First-principles data

| Crystal | Space group | Case | Functional | Remark | Result |
|---|---|---|---|---|---|
| Ni2ReSn | Fm-3m | - | DFT (LDA) | - | net moment 0.00 μB per atom |
| chalcopyrite LiInTe2 | - | +4.5% equibiaxial strain in (001), other strain components zero | DFT-PBEsol | without LO-TO splitting | top optical phonon 268 cm⁻¹ |